crystal	symmetry	case	functional	remark	result
a free-standing (100) film of 2 cation layers cut from antipolar orthorhombic (Pbca) Hf0.5Zr0.5O2	-	indexed on a 10.0 × 5.2 × 5.1 Å cell, Hf and Zr in alternate planes, bare	r2SCAN+rVV10	not checked against measurements	average surface M–O_2c bond length 1.96 Å; average Bader charge of 2-fold coordinated surface O -1.21 e; average surface M–O_4c bond length 2.19 Å; average Bader charge of 4-fold coordinated surface O -1.35 e
Ir-for-Ta substitution in amorphous Ta<sub>4</sub>N<sub>5</sub>	-	average over sites	r2SCAN	not checked against measurements; a learned potential made the glass; sites were chosen for an easy hop of the host's atom	energy barrier for hopping into an adjacent Ta vacancy 1.21 eV
In-doped rutile TiO<sub>2</sub> with 2 In replacing Ti and 1 O vacancy per 12 formula units	-	lowest in energy of the configurations tested, no applied stress, space group Pm	PBEsol	not checked against measurements; the rutile cell can't hold a distortion that may lower it	softest optical mode frequency at Γ (35 atoms per cell, LO-TO splitting not included) 71 1/cm; highest Γ-point optical phonon frequency (35-atom cell, without LO-TO splitting) 832 1/cm
monoclinic ZrO<sub>2</sub>, space group P21/c, with Ge substituted on 6.25% of the cation sublattice	-	polar-phase (111) in-plane lattice, ε<sub>∥</sub> = +3%, this phase in its lowest-energy epitaxial orientation, single quasirandom Zr<sub>30</sub>Ge<sub>2</sub>O<sub>64</sub> supercell	LDA	not checked against measurements	average clamped static dielectric constant 21.0; static κ normal to the film at fixed strain, with the long axis about 55° and the 2-fold axis about 55° off the film normal and the normal in the obtuse angle 20.8; mean high-frequency relative permittivity 5.41; minimum principal static dielectric constant (clamped, constant strain) 17.3; intermediate principal static dielectric constant (strain-clamped) 22.0; maximum principal value of the clamped static dielectric tensor (constant strain) 23.9
gas-phase abstraction Ru(EtCp)2 + CH3 → Ru(cyclo[C(CH2CH2)CHCHCHCH])(EtCp) + CH4	-	-	PW6B95-D3(BJ)//ωB97X-D3(BJ)	the same calculation in ωB97M-V missed its lab check on activation energies	activation enthalpy at 298 K relative to the separated reactants on the doublet surface 43.2 kJ mol⁻¹
β-Si3N4	P63/m	C on N's site next to O on N's site, charge 0, on the N site with 3 Si at 1.73 to 1.74 Å and the N site with 3 Si at 1.73 Å, atom: Si with 1 C at 1.71 Å, 2 N at 1.73 Å and 1 O at 1.86 Å, 1.7 Å from the defect	r2SCAN	-	QTAIM atomic charge of Si in the ground state 3.00 e; Δq<sub>Bader</sub>(Si) relative to the pristine bulk -0.08 e
amorphous SiO<sub>2</sub> with 4.1 OH nm⁻² after the reaction O-H* + MoOF<sub>4</sub> → O-MoOF<sub>3</sub>* + HF	-	reaction MoOF3* + H2 → MoHF3(OH)*, 1.45 nm² slab cell, gas phase at 10 Pa	transition-state theory on HSE06-D3(BJ)//r2SCAN+rVV10	not checked against measurements; one patch of a glass that a learned potential made; the product can fall back, so it assumes a further step that takes 1 s; the slab has a lower form; with estimated vibrations	log10 of the net rate per site in s⁻¹ at 150 °C, for this reaction in the absence of competing ones -27.3; log10 of the net rate per site in s⁻¹ at 250 °C, for this reaction in the absence of competing ones -24.3; log10 of the net rate per site in s⁻¹ at 350 °C, for this reaction in the absence of competing ones -22.3; log10 of the net rate per site in s⁻¹ at 450 °C, for this reaction in the absence of competing ones -20.8
cubic Y2O3	Ia-3	interstitial H, charge 0, spin 1/2, about C3 symmetry, nucleus: Y with 6 O at 2.25 to 2.33 Å, 4.2 Å from the atom with the most spin, mean of 3 alike	PBEsol on HSE06 geometries	this charge is never the stable one	Voronoi spin population of the atom 0.001 electrons
8-formula-unit SrTiO<sub>3</sub> perovskite supercell with 4 Ca substituted for Sr	-	single SQS, (001) film under 0% biaxial strain, space group Pm, pseudocubic axes a ≤ b	LDA	not checked against measurements; the perovskite cell's tilts and polarity may come from its cation order; for one orientation of the dopants; the cell is polar, so this may be a frozen ferroelectric's response; omits the quantum motion that keeps real SrTiO3 non-polar; includes local shifts around the defects	polarization estimated from nominal ionic charges 23.6 μC/cm2
Ti in place of one Co atom 0.1 Å below the Co/Si-terminated CoSi(100) surface	-	-	rev-vdW-DF2	this method missed its lab check on pure metals; the clean slab may be magnetic	incorporation energy of Ti in place of Co with respect to crystalline Ti and ferromagnetic crystalline Co 0.37 eV
amorphous In-Ga-Zn oxide (In:Ga:Zn = 1:1:4)	-	Zn atom (bonded to 4 O; 3.19 Å from the defect) at an O vacancy holding one H (charge -1; as H on metal; the missing O was bonded to 4 Zn; nearest metals Zn at 1.1 Å, Zn at 1.6 Å, Zn at 2.2 Å, Zn at 3.2 Å and Zn at 3.3 Å)	LAK on r2SCAN geometries	such values missed their lab check; a learned potential made the glass; metals trap two of the electrons, and in HSE06 such forms are almost never as stable as charge +1; includes a lasting rearrangement of the glass	nuclear quadrupole coupling constant C_Q of ⁶⁷Zn 21.5 MHz
baddeleyite-type hafnium oxide	-	Li-for-Hf substitution (Li<sub>Hf</sub>), charge -2, spin 1/2, about C1 symmetry, nucleus: O with 2 Hf at 2.14 to 2.21 Å and 1 Li at 2.18 Å, with the most spin	r2SCAN on HSE06 geometries	this charge is never the stable one; in a test radical the isotropic part was over 25% off the all-electron value	¹⁷O hyperfine coupling (A<sub>xx</sub> + A<sub>yy</sub> + A<sub>zz</sub>)/3 -91.2 MHz; oxygen-17 anisotropic hyperfine constant b, defined by A∥ = a + 2b -121 MHz
cubic iridium	Fm-3m, #225	chlorine interstitial at the 60-degree dislocation with a 1/2⟨110⟩ Burgers vector, Burgers vector b = 1/2⟨110⟩, ξ = ⟨110⟩, glide on (111), linear defect density of 1 per 8.1 Å	PBEsol	the same calculation in r2SCAN missed its lab check in other metals	defect–dislocation binding energy, positive for attraction 5.51 eV
gas-phase ion-pair formation e⁻ + ZnCl(OEt) → ZnCl⁻ + OEt⁺ (rearranged) + e⁻	-	-	PBE0-D3(BJ)//ωB97X-D3(BJ)	not checked against measurements	thermochemical reaction threshold ΔE(0 K) 7.63 eV
the aqueous oxidation of the Si-Ge bond of Si(GeH3)2F-GeH3 (a cluster model of SiGe) by peracetic acid	-	3 further explicit waters, etchant at 1 mol/L, multistep oxidation	r2SCAN-D4/SMD//B3LYP-D4	this method missed its lab check; ωB97M-V's barriers for Ge and SiGe are far above those from measured etch rates	Gibbs free energy barrier at 25 °C (largest rise from the reactants or any preceding minimum) 40.2 kJ mol⁻¹; log10(k<sub>Eyring</sub>/s⁻¹) per bond at 25 °C with 1 mol/L etchant 5.7
elementary step CH<sub>3</sub>CN* + * → CH<sub>2</sub>CN* + H* on Mo(110)	-	-	optB88-vdW//rev-vdW-DF2	the same calculation in rev-vdW-DF2 missed its lab check	E<sub>a</sub> from the adsorbed reactant 1.00 eV; saddle-point energy with respect to the gaseous reactant -2.11 eV